DFT results

Formula & Space group & Case & Method & Calculated direct gap E$_{g}$,dir [eV] \\
\hline
PbCd2SSe2 & P3m1 & - & r²SCANh & 1.858 \\
ordered SrAl$_{0.5}$Ga$_{0.5}$SnH & P3m1 & on the lattice of Ba2AlGaSn2H2 & DFT-PBEsol & 0.487 \\
Al4SbAs3 & Amm2 & - & r²SCAN+D4 & 1.132 \\
MgBeCd$_{4}$Se$_{6}$ & P3m1 & on the lattice of MgBeZn4Se6 & DFT-r2SCAN & 1.712 \\